TiTaCu2 (Pmm2, no. 25) by DFT (PBE) → unit-cell parameter a 2.750 Å, unit-cell parameter b 4.633 Å, c-axis lattice parameter 4.728 Å, theoretical density 9.811 g cm⁻³, mean nearest-neighbour distance 2.734 Å
alpha-tin monoxide (P4/nmm, no. 129), +1.6% uniaxial strain parallel to [001] by PBE+D3(BJ) → unit-cell parameter a 3.834 Å, c-axis lattice parameter 4.824 Å, theoretical density 6.310 g cm⁻³, mean nearest-neighbour distance 2.244 Å, minimum first-shell distance around Sn 2.244 Å, maximum distance from Sn to its first-shell neighbors 2.244 Å [expt.: unstrained SnO (litharge type (B10), P4/nmm): a = 3.796 Å; unstrained SnO (tetragonal, P4/nmm): density 6.446 g/cm³ (273 K)]
K4SnO4 (P-1), -1.5% biaxial strain in the (001) plane by DFT (PBEsol) → unit-cell parameter a 6.390 Å, unit-cell parameter b 6.392 Å, c-axis lattice parameter 9.896 Å, theoretical density 3.186 g cm⁻³, mean nearest-neighbour distance 2.276 Å, minimum first-shell distance around Sn 1.968 Å [expt.: unstrained K4SnO4 (P-1): density 3.12 g/cm³]
ordered PtGe0.5Si0.5 (Pmc2_1, no. 26), +0.75% uniaxial strain parallel to [010] by DFT-LDA → unit-cell parameter a 3.606 Å, unit-cell parameter b 12.01 Å, c-axis lattice parameter 5.634 Å, theoretical density 13.36 g cm⁻³, mean nearest-neighbour distance 2.432 Å, minimum first-shell distance around Si 2.399 Å